First-principles data

crystal	system	functional	remark	result
the gas-phase abstraction Ir(MeCp)(chd) + CH3 → Ir(cyclo[C(CH2)CHCHCHCH])(chd) + CH4	chd: 1,3-cyclohexadiene	ωB97X-D3(BJ)	-	C-H distance (reacting bond in the first reactant) 1.10 Å; C-H Mayer bond order (reacting bond in the first reactant) 0.96; Hirshfeld charge on the Ir in the first reactant 0.15 e; Hirshfeld charge on the C at the reaction site in the first reactant -0.11 e
gas-phase abstraction Ru(PhEt)(chd) + OH → Ru(cyclo[CH2CHCHCHCHCH])(PhEt) + H2O	PhEt: ethylbenzene, chd: 1,3-cyclohexadiene	ωB97X-D3(BJ)	-	C-H distance (reacting bond in the first reactant) 1.11 Å; C-H Mayer bond order (reacting bond in the first reactant) 0.94; Hirshfeld charge on the Ru in the first reactant 0.32 e; Hirshfeld charge on the C at the reaction site in the first reactant -0.08 e
gaseous CHCl⁺	doublet, cation of: chloromethylene	ωB97X-D3(BJ)	-	C-H distance 1.099 Å; C-Cl distance 1.542 Å; Cl-C-H angle 133 degrees
gaseous CHClBrI	name: bromochloroiodomethane	ωB97X-D3(BJ)	-	C-H distance 1.083 Å; C-Cl distance 1.752 Å; C-Br distance 1.919 Å; C-I distance 2.117 Å; Br-C-Cl angle 111 degrees; Br-C-H angle 107 degrees
gas-phase abstraction Rh(C2H4)2(acac) + OH → Rh(CH3C(O)CHC(CH2)O)(C2H4)2 + H2O	acac: acetylacetonate	ωB97X-D3(BJ)	-	C-H distance (reacting bond in the first reactant) 1.10 Å; C-H Mayer bond order (reacting bond in the first reactant) 0.96; Hirshfeld charge on the Rh in the first reactant 0.36 e; Hirshfeld charge on the C at the reaction site in the first reactant -0.12 e
transition state of the gas-phase abstraction Ta((CH3)3CN)(N(CH3)2)3 + H → Ta(CH3C(CH2)(CH3)N)(N(CH3)2)3 + H2	doublet-state reaction	ωB97X-D3(BJ)	-	C-H distance (breaking bond) 1.40 Å; C-H Mayer bond order (breaking bond) 0.43; H-H distance (forming bond) 0.93 Å; H-H Mayer bond order (forming bond) 0.56
the reactant complex of the gas-phase abstraction Rh(cod)Cp + H → Rh(cyclo[CH2CH2CHCHCH2CHCHCH])Cp + H2	doublet; cod: 1,5-cyclooctadiene	ωB97X-D3(BJ)	-	C-H distance (bond that the reaction breaks) 1.10 Å; C-H Mayer bond order (bond that the reaction breaks) 0.94; H-H distance (bond that the reaction forms) 5.24 Å; H-H Mayer bond order (bond that the reaction forms) 0.00
reactant-side complex along the gas-phase abstraction path from Al(CH3)2Cl + CH3 to Al(CH2)(CH3)Cl + CH4	2S+1 = 2	ωB97X-D3(BJ)	-	C-H distance (bond that the reaction breaks) 1.10 Å; C-H Mayer bond order (bond that the reaction breaks) 0.93; C-H distance (bond that the reaction forms) 3.37 Å; C-H Mayer bond order (bond that the reaction forms) 0.00
the reactant complex of the gas-phase abstraction Al(CH3CH(CH3)O)(CH3)2 + CH3 → Al(CH3C(CH3)O)(CH3)2 + CH4	doublet	ωB97X-D3(BJ)	-	C-H distance (bond that the reaction breaks) 1.11 Å; C-H Mayer bond order (bond that the reaction breaks) 0.92; C-H distance (bond that the reaction forms) 3.42 Å; C-H Mayer bond order (bond that the reaction forms) 0.00
the transition state of the gas-phase abstraction Ga(CH3)3 + OH → Ga(CH2)(CH3)2 + H2O	doublet path	ωB97X-D3(BJ)	-	C-H distance (breaking bond) 1.39 Å; C-H Mayer bond order (breaking bond) 0.50; O-H distance (forming bond) 1.27 Å; O-H Mayer bond order (forming bond) 0.42
reactant complex (RC) for the abstraction Ga(CH3)3(g) + H(g) → Ga(CH2)(CH3)2(g) + H2(g)	2S+1 = 2	ωB97X-D3(BJ)	-	C-H distance (bond that the reaction breaks) 1.09 Å; C-H Mayer bond order (bond that the reaction breaks) 0.96; H-H distance (bond that the reaction forms) 3.06 Å; H-H Mayer bond order (bond that the reaction forms) 0.00
gas-phase abstraction Ir(MeCp)(cod) + H → Ir(cyclo[C(CH2)CHCHCHCH])(cod) + H2	cod: 1,5-cyclooctadiene	ωB97X-D3(BJ)	-	C-H distance (reacting bond in the first reactant) 1.10 Å; C-H Mayer bond order (reacting bond in the first reactant) 0.96; Hirshfeld charge on the Ir in the first reactant 0.19 e; Hirshfeld charge on the C at the reaction site in the first reactant -0.11 e
reactant complex of the gas-phase abstraction Ni(acac)2 + H → Ni(CH3C(O)CHC(CH2)O)(acac) + H2	quartet; acac: acetylacetonate	ωB97X-D3(BJ)	-	C-H distance (bond that the reaction breaks) 1.10 Å; C-H Mayer bond order (bond that the reaction breaks) 0.95; H-H distance (bond that the reaction forms) 3.52 Å; H-H Mayer bond order (bond that the reaction forms) 0.00
the transition state of the gas-phase oxidative addition Ir(acac)(CO)2 + CH4 → IrH(acac)(CH3)(CO)2	singlet path; acac: acetylacetonate	ωB97X-D3(BJ)	-	C-H distance (breaking bond) 1.44 Å; C-H Mayer bond order (breaking bond) 0.46; Ir-C distance (forming bond) 2.24 Å; Ir-C Mayer bond order (forming bond) 0.53; Ir-H distance (forming bond) 1.63 Å; Ir-H Mayer bond order (forming bond) 0.56
product complex of the gas-phase reaction Ru(C2H5)Cp(CO)2 + Si(O)(OSiH3)3 → Ru(C2H4)Cp(CO)2 + Si(OH)(OSiH3)3	doublet; second reactant: a molecular model of a non-bridging oxygen, which is an Si-O radical; surface modeled: silica	ωB97X-D3(BJ)	-	C-H distance (bond that the reaction breaks) 2.20 Å; C-H Mayer bond order (bond that the reaction breaks) 0.10; O-H distance (bond that the reaction forms) 0.97 Å; O-H Mayer bond order (bond that the reaction forms) 0.89
gaseous CHF2Cl	name: chlorodifluoromethane	ωB97X-D3(BJ)	-	C-H distance 1.090 Å; C-F distance (center to ligand) 1.343 Å; C-Cl distance 1.761 Å; Cl-C-F angle 110 degrees; Cl-C-H angle 110 degrees; F-C-F angle 108 degrees
an intermediate of the gas-phase oxidative addition Ir(acac)(CO) + CH4 → IrH(acac)(CH3)(CO)	singlet, with both the old and the new bonds; acac: acetylacetonate	ωB97X-D3(BJ)	-	C-H distance (bond that the reaction breaks) 1.19 Å; C-H Mayer bond order (bond that the reaction breaks) 0.69; Ir-C distance (bond that the reaction forms) 2.34 Å; Ir-C Mayer bond order (bond that the reaction forms) 0.36; Ir-H distance (bond that the reaction forms) 1.75 Å; Ir-H Mayer bond order (bond that the reaction forms) 0.35
gas-phase abstraction Cu(iPr-amd) + CH3 → Cu(CH3CH(CH2)NC(CH3)NCH(CH3)CH3) + CH4	iPr-amd: N,N'-diisopropylacetamidinate	ωB97X-D3(BJ)	-	C-H distance (reacting bond in the first reactant) 1.10 Å; C-H Mayer bond order (reacting bond in the first reactant) 0.97; Hirshfeld charge on the Cu in the first reactant 0.36 e; Hirshfeld charge on the C at the reaction site in the first reactant -0.13 e
transition state of the gas-phase abstraction Cu(iPr-amd) + OH → Cu(CH3CH(CH3)NC(CH2)NCH(CH3)CH3) + H2O	doublet path; iPr-amd: N,N'-diisopropylacetamidinate	ωB97X-D3(BJ)	-	C-H distance (breaking bond) 1.55 Å; C-H Mayer bond order (breaking bond) 0.45; O-H distance (forming bond) 1.19 Å; O-H Mayer bond order (forming bond) 0.53
the reactant complex of the gas-phase abstraction Pt(acac)2 + H → Pt(CH3C(O)CHC(CH2)O)(acac) + H2	doublet; acac: acetylacetonate	ωB97X-D3(BJ)	-	C-H distance (bond that the reaction breaks) 1.10 Å; C-H Mayer bond order (bond that the reaction breaks) 0.95; H-H distance (bond that the reaction forms) 4.55 Å; H-H Mayer bond order (bond that the reaction forms) 0.00
the gas-phase abstraction B(CH3)3 + H → B(CH2)(CH3)2 + H2	-	ωB97X-D3(BJ)	-	C-H distance (reacting bond in the first reactant) 1.11 Å; C-H Mayer bond order (reacting bond in the first reactant) 0.91; Hirshfeld charge on the C at the reaction site in the first reactant -0.22 e
first-order saddle point along the gas-phase oxidative-addition pathway from RhCl(PF3) + CH4 to RhH(CH3)Cl(PF3)	S = 1 pathway	ωB97X-D3(BJ)	-	C-H distance (breaking bond) 1.85 Å; C-H Mayer bond order (breaking bond) 0.20; Rh-C distance (forming bond) 2.10 Å; Rh-C Mayer bond order (forming bond) 0.83; Rh-H distance (forming bond) 1.56 Å; Rh-H Mayer bond order (forming bond) 0.72
transition state of the gas-phase abstraction Co(tmeda)Cl2 + H → Co(CH3N(CH2)CH2CH2N(CH3)CH3)Cl2 + H2	triplet path; tmeda: tetramethylethylenediamine	ωB97X-D3(BJ)	spin-contaminated	C-H distance (breaking bond) 1.45 Å; C-H Mayer bond order (breaking bond) 0.35; H-H distance (forming bond) 1.04 Å; H-H Mayer bond order (forming bond) 0.34
reactant complex of the gas-phase abstraction Ru(cymene)(tmm) + OH → Ru(cyclo[C(CH(CH3)2)CHCHC(CH2)CHCH])(tmm) + H2O	doublet; cymene: p-cymene, tmm: trimethylenemethane	ωB97X-D3(BJ)	-	C-H distance (bond that the reaction breaks) 1.10 Å; C-H Mayer bond order (bond that the reaction breaks) 0.96; O-H distance (bond that the reaction forms) 4.77 Å; O-H Mayer bond order (bond that the reaction forms) 0.00